Crystal, Symmetry, Case, Functional, Remark, Result, experiment
3C-SiC, #216, "P on the C site, substituted fraction x = 1/27", DFT (PBE), doubtful, net μ_spin per cell 0.000 μ_B; maximum site-projected spin moment 0.000 μ_B, -
wurtzite GaSb(112̄0) surface, -, 6.5 Å thick film, PBEsol+D3, -, electron affinity (EA) 4.36 eV, GaSb (F-43m): electron affinity 4.06 eV (approximate value)
Ir₂Cu(101) surface, #140, 7.1 Å thick film, DFT (PBEsol), -, γ_surf 1.52 J/m², -
MnP-type PdSi(001) surface, #62, 9.1 Å thick film, DFT-LDA, -, mean nearest-neighbour (NN) spacing 2.398 Å; distance between the top and bottom atomic planes of the slab 7.908 Å; minimum atomic pair distance r_min 2.384 Å, -
fcc Au, -, "neutral C at an interstitial site, 27 atoms/cell", AM05, "doubtful: the k-mesh, or the interpolation on it, may be too coarse", density of states within about 0.4 eV of the Fermi energy 0.333 states/eV per atom, -
MnRh₂O₄, #227, "neutral Rh vacancy, 28 atoms/cell", r2SCAN meta-GGA, doubtful, net μ_spin per cell 0.001 μ_B; maximum site-projected spin moment 4.310 μ_B, -
CdZnTe₂(100) surface, #31, 4.5 Å thick film, r2SCAN meta-GGA, -, E_vac − E_VBM 5.83 eV, -
Zn₆Te₂S₃Se, #25, -, PET-OMAD-S (machine-learned potential), -, formation energy per atom -0.62 eV/atom, -